Computed values

r²SCAN+rVV10 gives P63/mmc Co(0001) on Fm-3m Na2Te(111) a minimum atom–atom distance between film and substrate of 2.80 Å and an interface dipole of 3.26 eV.